According to r2SCAN+D3(BJ), AlGa4InS3Te3 (#8) (remark: doubtful) has a hole mass (harmonic mean over directions) of 0.344 m_e.
According to HSE06, Al2AsIn2PSb2 (#38) has a hole mass (harmonic mean over directions) of 0.166 m_e and an energy of mixing from Al4PAsSb2 and In4PAsSb2 in the Amm2 structure of 10.86 meV/atom.
At the rVV10 level, STeW (#44) shows a hole mass (harmonic mean over directions) of 1.184 m_e.
At the r2SCAN+D3(BJ)-ATM level, Cd4S5SeZn2 (#1) shows a hole mass (harmonic mean over directions) of 0.354 m_e and an energy of mixing from Zn6S5Se and Cd6S5Se in the C222 structure of 7.067 meV/atom.
At the r2SCAN+D3(BJ) level, Ga6SSe5 (#8) shows a hole mass (harmonic mean over directions) of 0.347 m_e.
At the GGA-PBEsol level, Al4BaS8Sr (#21) shows a hole mass (harmonic mean over directions) of 0.890 m_e, a shear modulus (Hill average) of 21.80 GPa, a Young's modulus (Hill average) of 54.97 GPa, a highest zone-centre vibration of the computed cell of 512.1 cm⁻¹, an energy of mixing from BaAl2S4 and SrAl2S4 in the Cccm structure of 1.787 meV/atom and a Poisson's ratio (Hill average) of 0.261.
At the GGA-PBEsol level, AlGaMgTe4 (#5) shows a hole mass (harmonic mean over directions) of 0.320 m_e and an energy of mixing from MgGa2Te4 and MgAl2Te4 in the I-4 structure of 2.634 meV/atom.
At the r2SCAN+D3(BJ) level, Bi2Cl8SeTe3 (#1) shows a hole mass (harmonic mean over directions) of 1.488 m_e and an energy of mixing from BiTe2Cl4 and BiSe2Cl4 in the P-1 structure of -7.275 meV/atom.
At the GGA-PBEsol level, Y3GaSe6 (Cmc21) (remark: doubtful) shows a hole mass (harmonic mean over directions) of 0.406 m_e.
At the rev-vdW-DF2 level, CdI6Pb2 (#162) shows a hole mass (harmonic mean over directions) of 0.695 m_e, a shear modulus (Hill average) of 6.19 GPa, a Young's modulus (Hill average) of 16.05 GPa, an elastic constant C11 of 28.26 GPa and an elastic constant C12 of 9.41 GPa.
According to r2SCAN+D3(BJ), a sheet of 1T-HfS2 (P-3m1) (2 layers) has a hole mass (harmonic mean over directions) of 0.273 m_e.
At the HSE06 level, TlO3Br (R3m) (remark: doubtful) shows a hole mass (harmonic mean over directions) of 1.298 m_e.
At the r2SCAN+D3(BJ) level, a 2D sheet of AsSe2 (#12) (5 ML) shows a hole mass (harmonic mean over directions) of 0.292 m_e.
At the rVV10 level, Mo5Se8Te2 (#8) shows a hole mass (harmonic mean over directions) of 1.085 m_e.
According to r²SCAN, Ga3LaN6Y2 (#5) (remark: doubtful) has a hole mass (harmonic mean over directions) of 1.718 m_e.
According to GAM, CdHgZn2Se4 (Pm) (remark: doubtful: the gap is so narrow that the bands may be inverted) has a hole mass (harmonic mean over directions) of 0.088 m_e.
According to AK13, H2Li2OS (#31) (remark: doubtful) has a hole mass (harmonic mean over directions) of 1.518 m_e.
According to r2SCAN+D3(BJ), BiGaPd2Ti2 (#122) has a hole mass (harmonic mean over directions) of 0.907 m_e.
At the r²SCAN level, Mg7ZnSeTe7 (Pmm2) shows a hole mass (harmonic mean over directions) of 0.498 m_e, a shear modulus (Hill average) of 15.09 GPa, a Young's modulus (Hill average) of 40.19 GPa, an energy of mixing from Mg8SeTe7 and Zn8SeTe7 in the Pmm2 structure of 6.541 meV/atom, a Poisson's ratio (Hill average) of 0.332 and a longitudinal speed of sound in a polycrystal of 3.919 km/s.
At the GGA-PBEsol level, CaN2Si (#122) shows a hole mass (harmonic mean over directions) of 1.272 m_e, a shear modulus (Hill average) of 77.70 GPa, a Young's modulus (Hill average) of 197.3 GPa, an elastic constant C11 of 346.6 GPa and an elastic constant C12 of 72.26 GPa.
At the TASK level, ilmenite-type CuO3V (#148) (remark: doubtful) shows a hole mass (harmonic mean over directions) of 2.942 m_e.
According to r²SCAN, Ni4O8SiSn (#216) (remark: doubtful) has a hole mass (harmonic mean over directions) of 1.747 m_e.
At the GGA-PBEsol level, CdMg2Te4Zn (#8) shows a hole mass (harmonic mean over directions) of 0.350 m_e, a shear modulus (Hill average) of 13.81 GPa, a Young's modulus (Hill average) of 37.16 GPa, a highest zone-centre vibration of the computed cell of 264.6 cm⁻¹, an energy of mixing from Cd3ZnTe4 and Mg3ZnTe4 in the Cm structure of 1.102 meV/atom and a Poisson's ratio (Hill average) of 0.346.
According to r²SCAN, CdMg3Se9Zn5 (#157) has a hole mass (harmonic mean over directions) of 0.356 m_e and an energy of mixing from MgCd2Se3 and MgZn2Se3 in the P3m1 structure of 1.695 meV/atom.
According to r2SCAN+D3(BJ), a 2D sheet of ScSe3Si (#148) (4 ML) has a hole mass (harmonic mean over directions) of 4.695 m_e.
According to rVV10, Cu2HfSe3 (#11) (remark: doubtful) has a hole mass (harmonic mean over directions) of 0.728 m_e.
According to TPSS, RbKCaH4 (I4mm) (remark: doubtful) has a hole mass (harmonic mean over directions) of 2.266 m_e.
At the GGA-PBEsol level, CsHgKTe (#93) shows a hole mass (harmonic mean over directions) of 0.616 m_e.
At the GGA-PBEsol level, Cs2PdTe2 (#71) shows a hole mass (harmonic mean over directions) of 0.627 m_e.
According to PBEsol+D3(BJ), AsNaO5Te (#2) (remark: doubtful) has a hole mass (harmonic mean over directions) of 1.871 m_e.
At the LDA level, a 2D sheet of Hf3S5Se3Ti (#8) (thickness 1 layer) shows a hole mass (harmonic mean over directions) of 0.373 m_e.
According to r²SCAN, Bi3S6Sc (#11) has a hole mass (harmonic mean over directions) of 1.052 m_e.